Simulation summary

Cs3MoO3Cl3 (R3); HSE06; energy of formation -1.94 eV per atom